Task: estimate the r2SCAN+rVV10 result for Sr₄Se₃S (R3̄m).
Answer: shear modulus 32 GPa and Young's modulus of elasticity 79 GPa

Q: What does r2SCAN+U give for CdNi2O4 (I41/amd)?
A: The shear modulus is 42 GPa and the Young's modulus of elasticity is 115 GPa.

Q: What does r2SCAN+rVV10 give for Cu₂ZnGeTe₃S (Cm)?
A: The shear modulus is 28 GPa and the Young's modulus of elasticity is 74 GPa.

Q: What does r2SCAN give for Zn₂Sc₂O₅ (R3m)?
A: The shear modulus is 56 GPa and the Young's modulus of elasticity is 150 GPa.

Q: What does r2SCAN give for Ce2Tc (I4/mmm)?
A: The shear modulus is 28 GPa and the Young's modulus of elasticity is 76 GPa.

Task: estimate the r2SCAN result for La3HfPd12 (P4/mmm).
Answer: shear modulus 55 GPa and Young's modulus of elasticity 144 GPa

Task: estimate the r2SCAN result for SrDy₂O₄ (Fd3̄m).
Answer: shear modulus 41 GPa and Young's modulus of elasticity 111 GPa

Q: What does r2SCAN+U give for Mg2CoNb2O8 (C2/c)?
A: The shear modulus is 68 GPa and the Young's modulus of elasticity is 177 GPa.

Task: estimate the r2SCAN+rVV10 result for chalcopyrite CuGaS₂.
Answer: shear modulus 39 GPa and Young's modulus of elasticity 102 GPa

Task: estimate the r2SCAN+U result for V₁₂O₂₉ (Pm).
Answer: shear modulus 37 GPa and Young's modulus of elasticity 94 GPa

Task: estimate the r2SCAN result for alpha-ThNi₂P₂.
Answer: shear modulus 59 GPa and Young's modulus of elasticity 156 GPa

Q: What does r2SCAN give for HgCd₂Te₃ (Cmc2₁)?
A: The shear modulus is 14 GPa and the Young's modulus of elasticity is 37 GPa.

Task: estimate the r2SCAN result for ZrGe₂ (Cmcm).
Answer: shear modulus 80 GPa and Young's modulus of elasticity 194 GPa

Task: estimate the r2SCAN+rVV10 result for KTa₂Te₄ (C2/m).
Answer: shear modulus 20 GPa and Young's modulus of elasticity 51 GPa

Q: What does r2SCAN give for PdSnF₆ (R3̄)?
A: The shear modulus is 20 GPa and the Young's modulus of elasticity is 49 GPa.

Q: What does r2SCAN give for DyRh₂Si₂ (P4/nmm)?
A: The shear modulus is 59 GPa and the Young's modulus of elasticity is 159 GPa.

Q: What does r2SCAN give for Ga₂Se₅ (C2/c)?
A: The shear modulus is 10 GPa and the Young's modulus of elasticity is 23 GPa.

Q: What does r2SCAN give for Tl3P11 (Cm)?
A: The shear modulus is 10 GPa and the Young's modulus of elasticity is 26 GPa.

Task: estimate the r2SCAN result for K₂SnSe₃ (P1̄).
Answer: shear modulus 7 GPa and Young's modulus of elasticity 19 GPa

Task: estimate the r2SCAN result for pseudowollastonite-type SrSiO₃.
Answer: shear modulus 44 GPa and Young's modulus of elasticity 113 GPa

Task: estimate the r2SCAN result for Ag₂BeSiTe₄ (I4̄).
Answer: shear modulus 20 GPa and Young's modulus of elasticity 53 GPa

Q: What does r2SCAN give for SmPd2Ga (Pnma)?
A: The shear modulus is 35 GPa and the Young's modulus of elasticity is 96 GPa.

Q: What does r2SCAN+U give for Zn₃Ni₃Sb₄O₁₆ (P2₁/c)?
A: The shear modulus is 68 GPa and the Young's modulus of elasticity is 171 GPa.

Task: estimate the r2SCAN result for SrCu₂S₂ (I4₁/amd).
Answer: shear modulus 17 GPa and Young's modulus of elasticity 46 GPa

Q: What does r2SCAN give for Ti₃CuO (Cmcm)?
A: The shear modulus is 94 GPa and the Young's modulus of elasticity is 239 GPa.

Q: What does r2SCAN give for K₃NdSb₂O₆ (P3̄m1)?
A: The shear modulus is 25 GPa and the Young's modulus of elasticity is 62 GPa.

Task: estimate the r2SCAN+rVV10 result for InSb₂Te (P4/mmm).
Answer: shear modulus 23 GPa and Young's modulus of elasticity 60 GPa

Q: What does r2SCAN give for Li4CaZn2 (R-3m)?
A: The shear modulus is 14 GPa and the Young's modulus of elasticity is 36 GPa.

Q: What does r2SCAN give for double perovskite Ba₂GdRuO₆?
A: The shear modulus is 74 GPa and the Young's modulus of elasticity is 190 GPa.

Q: What does r2SCAN give for NaBa₄Cd₃ (P4/mmm)?
A: The shear modulus is 10 GPa and the Young's modulus of elasticity is 25 GPa.

Q: What does r2SCAN give for Mn₇Si₃O₁₄ (P2₁)?
A: The shear modulus is 47 GPa and the Young's modulus of elasticity is 125 GPa.

Task: estimate the r2SCAN result for TaNb₄Ge₃ (I4/mcm).
Answer: shear modulus 104 GPa and Young's modulus of elasticity 264 GPa